* surface-bound Si atom on the Al-terminated Al3Ta(110) slab, silicon coverage of 1.4 nm⁻², most stable position: RPBE on rescaled rev-vdW-DF2 geometries (remark: the same calculation in rev-vdW-DF2 missed its lab check on pure metals; metastable, as a structure with a displaced host atom lies lower) adsorption energy (Si taken from solid Si, negative if exothermic) 0.59 eV
* AlMe3 adsorbed on bare RuO2(110), coverage 0.85 per nm², intact: r2SCAN+rVV10 (remark: this method missed its lab check; the slab's magnetism is unchecked; the slab's magnetism is probably much exaggerated; at best metastable, as a reacted form is lower in r2SCAN+rVV10) binding energy relative to ½ Al2Me6(g) (negative = more stable than the free dimer) -2.07 eV
* free-standing h-BN monolayer with one CO molecule on it and a four-atom pore (one N and its three neighbours removed) whose 6 edge atoms are replaced by O: RPBE-D3(0) on r2SCAN+rVV10 geometries (remark: r2SCAN+rVV10 missed its lab check on the few such cases measured) physical adsorption energy (negative = energetically favorable) -0.150 eV
* AlCl3 adsorbed on chlorinated rutile TiO2(110), with 2.6 terminal Cl and 2.6 bridging Cl per nm², coverage 0.87 per nm², intact: ωB97M-V//r2SCAN+rVV10 (remark: not checked against measurements; depends on the slab's thickness) ΔE_ads relative to ½ Al2Cl6(g) -1.09 eV
* AlCl3 on OH-terminated hexagonal La2O3(0001) with 10.0 OH per square nanometre, not dissociated, surface concentration 0.83E14 cm-2: RPBE-D3//r2SCAN+rVV10 (remark: not checked against measurements; partly dissociated, with a bond stretched by over 18%; one of several forms of this termination; the surface is metastable, as it has a lower form; a bond of the surface opens) ΔE_ads relative to ½ Al2Cl6(g) -2.77 eV
* AlCl3* on bixbyite In2O3(111) fluorinated to 10.1 F per nm², not dissociated, surface concentration 0.56E14 cm-2: rev-vdW-DF2//r2SCAN+rVV10 (remark: not checked against measurements; one of several forms of this termination; a bond of the surface opens) ΔE_ads relative to ½ Al2Cl6(g) -1.82 eV
* (CH3)2AlCl adsorbed on unterminated TiC(100), not dissociated, surface concentration 0.82E14 cm-2: rev-vdW-DF2 (remark: the same calculation in r2SCAN+rVV10 missed its lab check) adsorption energy referenced to half a gas-phase [AlMe2Cl]2 molecule -1.21 eV
* BH3 adsorbed on the bare (111) facet of Ir, not dissociated, surface concentration 0.98E14 cm-2: vdW-DF2 (remark: the same calculation in r2SCAN+rVV10 missed its lab check; at best metastable, as a reacted form is lower in r2SCAN+rVV10) ΔE_ads relative to ½ B2H6(g) -0.67 eV
* AlCl3 adsorbed on β-Si3N4(10-10) with 4.5 NH2 and 4.5 NH per nm², coverage 0.76 per nm², intact: HSE06-D3//r2SCAN+rVV10 (remark: not checked against measurements) ΔE_ads relative to ½ Al2Cl6(g) -2.18 eV
* single H2S molecule on pristine unsupported hexagonal BL SiO2: rev-vdW-DF2 on r2SCAN+rVV10 geometries (remark: r2SCAN+rVV10 missed its lab check on the few such cases measured) physical adsorption energy (negative = energetically favorable) -0.150 eV, ΔE (in-pore well, vs. free gas) 0.394 eV
* AlCl3 adsorbed on bare Si(111), with adatoms and rest atoms (2×2), not dissociated, surface concentration 0.65E14 cm-2: r2SCAN+rVV10 (remark: this method missed its lab check) ΔE_ads relative to ½ Al2Cl6(g) -1.22 eV
* atomic F adsorbate on the Al(111) slab, fluorine coverage of 2.0 nm⁻², most stable position: rev-vdW-DF2 (remark: this method missed its lab check on pure metals; has an imaginary mode, so a lower structure may lie near) adsorption energy (F taken from gaseous HF minus ½ H2, negative if exothermic) -1.45 eV